DFT results

Task: estimate the PW91 result for an isolated sheet of ZrSnSe4 (biaxially strained in plane by -2.4%).
Answer: N(E) within ~0.2 eV of EF 0.192 states/eV per atom

Task: estimate the optB88-vdW result for Zr3VN (Cmcm, #63).
Answer: N(E) within ~0.2 eV of EF 0.879 states/eV per atom, spin polarization near the Fermi level 3.67 % and highest spin moment of any atom 1.746 Bohr magnetons

Q: What does PBEsol give for Ta2MoSi6 (Immm)?
A: The N(E) within ~0.2 eV of EF is 0.276 states/eV per atom.

Q: What does PBEsol give for Hf5CN4 (R-3m, #166) (uniaxial strain ε = -1% along [0001])?
A: The N(E) within ~0.2 eV of EF is 0.274 states/eV per atom, the E_strain is 1.406 meV atom⁻¹ and the uniaxial stress (tension positive) is -3.825 GPa.

Q: What does LDA give for CrMoN2 (R-3m, #166) (using the CrNbN2 cell parameters)?
A: The N(E) within ~0.2 eV of EF is 0.723 states/eV per atom, the Fermi-surface average of vF is 3.772 10⁵ m/s, the spin polarization near the Fermi level is 18.77 % and the highest spin moment of any atom is 2.135 Bohr magnetons.

Q: What does WC give for Cr2HfZrN4 (Cmmm, #65) ((001) in-plane biaxial strain of -4.5%, no out-of-plane cell relaxation)?
A: The N(E) within ~0.2 eV of EF is 0.314 states/eV per atom, the spin polarization near the Fermi level is -2.37 % and the highest spin moment of any atom is 2.368 Bohr magnetons.

Q: What does vdW-DF-C09 give for W2S3Se (P3m1) (remark: doubtful)?
A: The N(E) within ~0.2 eV of EF is 0.319 states/eV per atom.

Task: estimate the vdW-DF-C09 result for TiSe (P63/mmc, #194) (+2.4% (0001) biaxial strain).
Answer: N(E) within ~0.2 eV of EF 0.797 states/eV per atom, Fermi-surface average of vF 2.429 10⁵ m/s, E_strain 12.23 meV atom⁻¹ and mean in-plane stress (negative in compression) 3.514 GPa